Simulation summary

[rev-vdW-DF2] the reaction SiCH3* + H* → CH4* + Si* on Si-terminated tetragonal MoSi2(112) precovered with 14.5 O per nm², 1.24 nm² cell (remark: this method missed its lab check on clean surfaces' barriers; the surface itself rearranges; the layer rearranges into a higher form than its reference, and a lower one may exist; the layer has a lower arrangement that the search missed; may include a further rebuilding of the surface): reverse barrier referenced to the products adsorbed separately = 1.73 eV
[rev-vdW-DF2] dissociation of adsorbed CH3C(O)CHC(CH2)O into adsorbed CH3C(O)CHCCH2 and adsorbed O on the Si-terminated (011) surface of IrSi (b < a < c setting) precovered with 15.3 Si per nm², periodic surface cell of 1.57 square nanometres (remark: this method missed its lab check on clean surfaces' barriers; the surface itself rearranges; the barrier may be too high, as the path starts above the reactants' lowest state; the layer is metastable): reverse barrier referenced to the products adsorbed separately = 2.07 eV
[RPBE//rev-vdW-DF2] the reaction SiH4* + F* → SiH3* + HF* on Si-terminated Mo3Si(110) precovered with 17.7 F per nm², 1.35 nm² cell (remark: the surface itself rearranges; the layer rearranges into a higher form than its reference, and a lower one may exist; only an estimate, as no saddle converged): reverse barrier referenced to the products adsorbed separately = 1.20 eV
[optB88-vdW//rev-vdW-DF2] the reaction CO* → C* + O* on Si-terminated NbSi2(10-12) precovered with 11.7 O per nm², 1.53 nm² cell (remark: the same calculation in rev-vdW-DF2 missed its lab check on clean surfaces' barriers; the surface itself rearranges; the layer has a lower arrangement that the search missed; may include a further rebuilding of the surface): reverse barrier referenced to the products adsorbed separately = 1.31 eV
[RPBE//rev-vdW-DF2] decomposition of *HCOOH to *HCO and *OH on CO-modified Mo(321) (CO coverage 9.0 nm⁻²), periodic surface cell of 1.11 square nanometres (remark: the layer rearranges into a higher form than its reference, and a lower one may exist; the layer has a lower arrangement that the search missed; the barrier may be too high, as the path starts above the reactants' lowest state; the search may have missed a lower arrangement of the layer): reverse barrier referenced to the products adsorbed separately = 1.26 eV
[r2SCAN+rVV10//rev-vdW-DF2] surface reaction BH3* → BH2* + H* over Rh(211) in the presence of 1.7 adsorbed acac groups per nm², 1.78 nm² cell, acac: acetylacetonate (remark: the same calculation in rev-vdW-DF2 missed its lab check on clean surfaces' barriers; an adsorbed state may be short-lived; the slab's lower magnetic state isn't used): reverse barrier referenced to the products adsorbed separately = 0.50 eV
[RPBE//rev-vdW-DF2] the reaction SiH3CH3* → CH3* + SiH3* on Ni-terminated δ-Ni2Si(100) (axes b < a < c) precovered with 7.6 CH3 per nm², 1.05 nm² cell (remark: the layer rearranges into a higher form than its reference, and a lower one may exist; the search may have missed a lower arrangement of the layer; only an estimate, as no saddle converged): reverse barrier referenced to the products adsorbed separately = 0.86 eV, transition-state level on the energy profile, with the gas-phase reactant as zero = 3.63 eV
[rev-vdW-DF2] the reaction SiH2I2* → SiH2I* + I* on Si-terminated tetragonal WSi2(112) precovered with 4.8 CH3 per nm², 1.24 nm² cell (remark: this method missed its lab check on clean surfaces' barriers; the surface itself rearranges; the barrier may be too high, as the path starts above the reactants' lowest state; the layer rearranges into a higher form than its reference, and a lower one may exist): reverse barrier referenced to the products adsorbed separately = 1.37 eV